Simulation summary

Formula; Symmetry; System; Theory; Remark; Result
moissanite-6H (silicon carbide); -; substitutional oxygen impurity at the carbon site (O(C)) (site 3 of 3), 1 out of 24; r²SCAN+D3(BJ); doubtful: the cell, or its vacuum, may be too small for this result; substitution energy -0.31 eV
HfVGaN; P-3m1; neutral Hf-on-Ga antisite, 32-atom cell, from the pure elements; PBEsol; -; defect formation energy 1.21 eV